[r2SCAN+rVV10] unsupported 8-cation-layer (011) slab cleaved from ferroelectric o-Hf₀.₅Zr₀.₅O₂ (Pca21), polar axis c, Hf and Zr in alternate planes, with 1 × (O added as a peroxide) on each face per 37 Å² cell, faces named by its polarization as cut (remark: not checked against measurements; the film left that phase as it relaxed, and what it became depends on the search): relaxation of the metal-layer spacing d_7,8 compared with the bulk crystal (first layer on the positive side of the polarization) = -35.3 %